First-principles data

Task: estimate the M06-SX result for a nickel dopant on a platinum site (NiPt) (next to 3 Mg and 6 Sn) in hexagonal SnPtMg [P-62m, no. 189] (site fraction 1/9).
Answer: electronic density of states near the Fermi level (within about 0.4 eV) 0.238 states/eV per atom

Task: estimate the rev-vdW-DF2 result for Au3InSbBi [P21/m].
Answer: electronic density of states near the Fermi level (within about 0.4 eV) 0.422 states/eV per atom

Q: What does optB86b-vdW give for neutral cobalt on the gold site (CoAu) (next to 7 Al) in trigonal Al6Au3Co [P3m1, no. 156] (40-atom supercell)?
A: The electronic density of states near the Fermi level (within about 0.4 eV) is 0.239 states/eV per atom.

Task: estimate the rev-vdW-DF2 result for cubic NiIrSi [F-43m, no. 216].
Answer: electronic density of states near the Fermi level (within about 0.4 eV) 0.410 states/eV per atom